a polar o-phase (Pca21) ZrO2 (101) film with 8 layers of metal ions and vacuum on both sides (polar c axis, +3% in-plane biaxial strain, 1 OH⁻ on the P+ face and 1 H⁺ on the P− face per 39 Å²) was studied in PBEsol on r²SCAN+rVV10 geometries (remark: not checked against measurements; the bare film is only metastable), where its E_ads per charge pair put on the faces of the bare film by taking up H2O (negative if favourable) equals -2.038 eV.

an unsupported (001) nanosheet comprising 6 cationic layers of t-HfO2 (P42/nmc) (indexed with a = 3.6 Å, b = 3.6 Å, c = 5.2 Å, coverage of 2 NH3 per 25 Å² on each surface) was studied in r²SCAN+rVV10 (remark: not checked against measurements; the bare film is only metastable; it may have no barrier to the lower form; only metastable), where its integral adsorption energy per NH3, starting from the uncovered film (negative for exothermic uptake) equals -0.941 eV.

Within r²SCAN+rVV10, a free-standing (101) film of 12 cation layers cut from polar orthorhombic (Pca21) Hf0.5Zr0.5O2 (polar axis c, Hf and Zr in alternate planes, with 3 H2O taken up on each face and 1 × (H⁺ taken off on the positive face and H⁺ added on the negative face) per 37 Å² cell) (remark: not checked against measurements; the bare film is only metastable) is found to have a H2O uptake energy per cell with respect to the clean slab (negative values favor uptake) of -11.084 eV.